{"compound": "ordered MoS0.25Se0.25Te1.5", "space_group": "Pm", "system": "2D form, 1 layer thick", "method": "PBE+D3(BJ)", "cleavage energy [J/m2]": 0.57}
{"compound": "Bi1 In1 Sb2 Te6", "space_group": "Cm", "method": "PBE+D3(BJ)", "mean spacing of the layers [Å]": 9.918}
{"compound": "Eu1 Ge3 Si1 Sr1", "space_group": "Imm2", "method": "DFT (r2SCAN)", "remark": "doubtful: it includes the strain energy of another functional's geometry", "formation energy [eV/atom]": -0.54}
{"compound": "ordered Hf0.5Ti0.5O2", "space_group": "I-4m2", "system": "(100) facet, d_slab = 7.8 Å", "method": "LDA+U", "electron affinity [eV]": 3.80}
{"compound": "FeS (iron(II) sulfide)", "system": "2D form", "method": "DFT-LDA", "lattice constant a [Å]": 3.511, "height between the outermost atoms [Å]": 2.392}
{"compound": "1T-tin diselenide", "space_group": "P-3m1", "system": "2D form, 5 monolayers", "method": "HSE06@PBE", "computed smallest direct gap [eV]": 1.413, "lab value": "bulk SnSe2 (CdI2 type, P-3m1): smallest direct gap 1.62 eV (single crystal, 300 K, forbidden direct transitions, optical absorption edge)"}
{"compound": "InPbTe2", "space_group": "R-3m", "method": "PET-OMAD-S (machine-learned potential)", "lowest optical phonon at the zone centre (negative if imaginary) [cm⁻¹]": 63.50}
{"compound": "VNiF", "space_group": "R3m", "method": "PET-OMAD-S (machine-learned potential)", "volume [Å³/atom]": 11.0}
{"compound": "ordered Sn0.25Ge0.25Si0.5O2", "space_group": "C2", "method": "DFT (r2SCAN)", "bulk modulus [GPa]": 16}
{"compound": "Al1 As3 B1 Ga1", "space_group": "P3m1", "system": "(11-20) facet, d_slab = 7.7 Å", "method": "revPBE", "ionization energy [eV]": 5.00}
{"compound": "ordered In0.75Ga0.25P0.25Sb0.75", "space_group": "Amm2", "method": "DFT (r2SCAN)", "lattice constant a [Å]": 4.444, "lattice constant b [Å]": 8.908, "lattice constant c [Å]": 12.57}
{"compound": "ThGeO4 (thorium germanate)", "space_group": "I41/amd", "method": "DFT (r2SCAN)", "shear modulus (Hill average) [GPa]": 56.18, "Young's modulus (Hill average) [GPa]": 151.7, "elastic constant C11 [GPa]": 294.4, "elastic constant C12 [GPa]": 60.47, "elastic constant C13 [GPa]": 120.6, "elastic constant C33 [GPa]": 348.2}
{"compound": "B2 N1 P1", "space_group": "R3m", "system": "(11-20) facet, d_slab = 7.2 Å", "method": "hybrid DFT (HSE06)", "ionization energy [eV]": 5.46}
{"compound": "C1 Hf2 N4 Ti3", "space_group": "R3m", "method": "DFT (r2SCAN)", "lattice constant a [Å]": 3.109, "lattice constant c [Å]": 37.72}
{"compound": "NbSSe", "space_group": "P-3m1", "system": "sheet, 1 layer", "method": "optB88-vdW", "density of states within about 0.2 eV of the Fermi level [states/eV per atom]": 0.930}
{"compound": "Zn5S4Se", "space_group": "Imm2", "system": "(100) surface, 7.7 Å film", "method": "DFT (PBEsol)", "electron affinity [eV]": 3.63}
{"compound": "Ge1 O6 Si1 Sn1", "space_group": "P1", "system": "neutral v_O (site 1 of 6), 27-atom supercell", "method": "hybrid DFT (HSE06)", "computed widest gap near the Fermi level [eV]": 4.488, "computed gap between filled and empty levels [eV]": 4.488}
{"compound": "ScBi2FeO6", "space_group": "R3", "system": "Pb substituting for Bi (site 1 of 2), 1 in 6", "method": "DFT (PBE)", "net spin moment of the cell [μB]": 12.01, "largest spin moment on one atom [μB]": 3.951}
{"compound": "Al4 Sr1", "space_group": "I4/mmm", "system": "(100) facet, d_slab = 8.8 Å", "method": "DFT-LDA", "density of states within about 0.2 eV of the Fermi level [states/eV per atom]": 0.418}
{"compound": "BaTiO3 (barium titanate)", "space_group": "Amm2", "system": "neutral O_i, biaxial ε_∥ = +2.4% on (001), 30 atoms/cell", "method": "DFT-LDA", "largest shift of a host atom [Å]": 0.625}
{"compound": "Mo1 Ta1", "space_group": "Cmmm", "system": "(010) facet, d_slab = 9.3 Å", "method": "DFT-LDA", "density of states within about 0.2 eV of the Fermi level [states/eV per atom]": 0.816}
{"compound": "ordered Zr0.5Ti1.5NbN3", "space_group": "P4/mmm", "system": "C_N (next to 6 Ti), 4.17% C-doped", "method": "DFT (r2SCAN)", "density of states within about 0.4 eV of the Fermi level [states/eV per atom]": 0.409}
{"compound": "tetragonal molybdenum dioxide", "system": "neutral v_Mo, 24-atom supercell", "method": "DFT (PBE)", "mean outward shift of the defect site's first shell of neighbours [Å]": 0.246, "largest shift of a host atom [Å]": 0.321}
{"compound": "S2 Se4 Sn3", "space_group": "C2/m", "method": "DFT-LDA", "lowest optical phonon at the zone centre (negative if imaginary) [cm⁻¹]": 57.75}